With LDA, we obtain for a (110) slab of SrMg2Y intermetallic (space group P4/mmm) (film 11.1 angstroms in thickness) a WF of 3.34 eV. Calculations on a (010) slab of Nb3Mo2Ru intermetallic (space group Cmmm) (film 6.7 angstroms in thickness) with HSE06 yield a WF of 4.61 eV. With HSE06, we obtain for the (010) surface of YScMn2CSi2 (space group Cm) (3.7 Å film) a WF of 3.41 eV. With r²SCAN, we obtain for the (110) surface of MoPt3 (space group Pmmm) (4.5 Å film) a WF of 5.39 eV.